Simulation summary

Si(110), with one H on each top Si atom, reaction Si-H* + MoOCl4 → Si-(MoOCl4·H)*, 1.25 nm² cell by r2SCAN+rVV10 => H-Mo distance of the bond formed in the reaction, in the product geometry 1.65 Å, O-Si distance of the bond formed in the reaction, in the product geometry 1.70 Å